First-principles data

formula & space group & system & functional & remark & result \\
\hline
tetragonal NaAgHgSiTe4 & I-4, no. 82 & - & HSE06 & - & lowest optical phonon at the zone centre (negative if imaginary) 17.60 cm⁻¹ \\
orthorhombic ZrGeO4 & Cmmm, no. 65 & - & SG4 & - & lowest optical phonon at the zone centre (negative if imaginary) 122.5 cm⁻¹; mean electronic relative permittivity 4.915; long-wavelength refractive index (mean over directions) 2.217 \\
MgCeCo2P2 & P-3m1 & - & BEEF-vdW & - & lowest optical phonon at the zone centre (negative if imaginary) 110.8 cm⁻¹ \\
trigonal TiNb2CN2 & P-3m1, no. 164 & - & PET-OMAD-S (machine-learned potential) & - & lowest optical phonon at the zone centre (negative if imaginary) 128.7 cm⁻¹ \\
rhombohedral FrPtF6 & R-3m, no. 166 & +2% biaxial strain in the (0001) plane & PET-MAD-S 1.6 (machine-learned potential) & doubtful: it relaxed to a cell whose proportions differ from the given one's by over 8% & lowest optical phonon at the zone centre (negative if imaginary) 57.98 cm⁻¹ \\
Zr2In & P63/mmc & - & r2SCAN & - & lowest optical phonon at the zone centre (negative if imaginary) 68.32 cm⁻¹; resistivity from phonons at 300 K (in the basal plane) 95.42 μΩ cm; resistivity from phonons at 300 K (along c) 33.59 μΩ cm; electron-phonon coupling constant λ 0.728; electrons' mean free path at 300 K 2.350 nm \\
tetragonal Pb2SSe & I41/amd, no. 141 & at 2 GPa & HSE06 & - & lowest optical phonon at the zone centre (negative if imaginary) 27.33 cm⁻¹ \\
rhombohedral LaYBi2 & R-3m, no. 166 & +0.5% biaxial strain in the (10-10) plane & r2SCAN & - & lowest optical phonon at the zone centre (negative if imaginary) 81.43 cm⁻¹ \\
rhombohedral Cd2YSbO6 & R3, no. 146 & on the lattice of Cd2YBiO6 & r2SCAN & - & lowest optical phonon at the zone centre (negative if imaginary) 82.95 cm⁻¹; mean electronic relative permittivity 4.263; long-wavelength refractive index (mean over directions) 2.065; birefringence (extraordinary less ordinary index) -0.053 \\
MoSi2-type Au2Al & I4/mmm & +1% biaxial strain in the (001) plane & r2SCAN & - & lowest optical phonon at the zone centre (negative if imaginary) 87.99 cm⁻¹ \\
cubic Ca6TiS8 & Fm-3m, no. 225 & - & HSE06 & - & lowest optical phonon at the zone centre (negative if imaginary) 106.7 cm⁻¹ \\
orthorhombic TiHg & Pmma, no. 51 & on the lattice of TiAu & PBEsol & - & lowest optical phonon at the zone centre (negative if imaginary) 74.23 cm⁻¹ \\